Crystal	Space group	Case	Method	Result
CdS2O6F2	R-3	-	HSE06 hybrid DFT	calculated minimum vertical gap between the valence and conduction bands 7.36 eV
La4Sn2O (lanthanum tin oxide)	I4/mmm	-	r2SCAN meta-GGA	crystal density 6.39 g/cm³; ΔE vs. competing phases 34 meV/atom; crystal binding energy relative to isolated atoms 5.06 eV/atom; Fermi-level density of states 0.47 per eV per atom
ZrCuAl	Imma	-	r2SCAN meta-GGA	ΔHf -0.46 eV/atom
CaGeN	P4/nmm	-	r2SCAN meta-GGA	atomic volume 15.9 Å³ per atom
CaLaMnNbO6	Pc	(010) surface	the study of adsorption in HSE06+D4 (starting from r²SCAN's structures)	H* adsorption energy ΔE_ads (hybrid DFT, HSE06+D4) 0.22 eV
Zr-Al compound Zr2Al	I4/mcm	-	r2SCAN meta-GGA	magnetic moment per atom 0.00 μB per atom
Ba3Al2Ge3 (barium aluminum germanide)	Pnma	-	r2SCAN meta-GGA	G-modulus 24 GPa; Young's modulus 59 GPa
AgS2O6F2 (silver(II) fluorosulfate)	P2_1/c	-	HSE06 hybrid DFT	calculated minimum vertical gap between the valence and conduction bands 2.30 eV